Computed values

DFT (PBEsol) gives trigonal CoMgK2H6 (space group P-3m1, trigonal) a C33 of 113.0 GPa, a C44 of 10.81 GPa, a polycrystalline Poisson's ratio ν (Hill average) of 0.217, a polycrystalline longitudinal sound velocity of 4.627 km/s, a transverse sound velocity vt of the polycrystalline aggregate of 2.781 km/s and an elastic Debye temperature θD of 382.7 K.
HSE06 hybrid DFT predicts that Y at the Zr position (YZr) in tetragonal Ni2ZrHfGe4 (space group P4mm, tetragonal) (1 of 4 replaced) has an energy of substitution of 0.11 eV.
vdW-DF-C09 predicts that rhombohedral Ga4NiCo2Ir (space group R-3m, rhombohedral) has a DOS within ~0.2 eV of EF of 0.541 states/eV per atom, a spin polarization P close to the Fermi level of -22.99 % and a max. atomic spin moment ms of 0.495 Bohr magnetons.
HSE06 hybrid DFT gives the (100) surface plane of tetragonal CrBa2O3F (space group P4/nmm, tetragonal) (film 3.9 angstroms in thickness) an ionization energy of 3.65 eV.
DFT (PBEsol) gives a neutral W vacancy in TiVWSi6 (space group P2) (36-atom cell, from the pure elements) a formation energy E_f of 3.12 eV.
vdW-DF2 gives the (100) surface plane of tetragonal RuBaP (space group P4/nmm, tetragonal) (film 8.1 angstroms in thickness) a DOS within ~0.2 eV of EF of 0.983 states/eV per atom.
EAM (force field) gives tetragonal Co4Fe3 (space group I4/mmm, tetragonal) (remark: without LO-TO splitting) a highest Γ-point phonon frequency of 288 cm^-1.
PET-OMat-S (machine-learned potential) predicts that the (10-10) surface of HfPtGe (space group P-62m) (5.8 Å film) has a γ_surf of 1.82 J/m².
mBEEF predicts that a neutral vacant Te site (VTe) (next to 3 Bi) in rhombohedral Ge2Bi2STe4 (space group R3m, rhombohedral) (36-atom host supercell, chemical potentials taken from the elemental phases) (remark: doubtful: it includes the strain energy of another functional's geometry) has a formation energy E_f of 1.16 eV.
HSE06 hybrid DFT predicts that Rb substituting for K in KHO (space group P21/c) (1 in 24) (remark: doubtful: the cells may differ in a second way, such as a distortion that only some of them made, so their differences needn't come from the stated change) has a calculated largest gap near EF of 5.412 eV and a calculated E_gap (HOMO-LUMO) of 5.412 eV.
r2SCAN meta-GGA gives Ti at the Nb position (TiNb) in L10 IrNb (1 of 16 replaced) a lattice constant a of 2.865 Å, a unit-cell parameter c of 3.848 Å, a doped-site bond distance d_avg, averaged over the 12 nearest neighbours of 2.810 Å and a ΔV_atom/V_atom of -0.306 %.
PET-OMat-S (machine-learned potential) gives monoclinic Hg6Cd4Se4TeS5 (space group Pm, monoclinic) a transverse sound velocity vt of the polycrystalline aggregate of 1.522 km/s and an elastic Debye temperature θD of 165.5 K.
BEEF-vdW predicts that tetragonal Zn4Pd3Ti (space group P4/mmm, tetragonal) has a volume per atom of 15.1 A^3/atom.
HSE06 hybrid DFT predicts that Ge at the In position (GeIn) in tetragonal InPO4 (space group I41/amd, tetragonal) (1 of 6 replaced) has a calculated E_gap (HOMO-LUMO) of 1.086 eV, a net spin magnetisation per cell of 1 Bohr magnetons and a max. atomic spin moment ms of 0.282 Bohr magnetons.
r²SCAN+D3(BJ) gives a 2D sheet of monoclinic SnZr2Hf2S10 (space group C2/m, monoclinic) (2-layer-thick film) a conduction band minimum below the vacuum level of 5.56 eV.
DFT (PBEsol) gives Ga at the Zn position (GaZn) (3-fold site) in triclinic Zn3RhCa3 (space group P-1, triclinic) (1 of 12 replaced) an energy of substitution of -0.64 eV.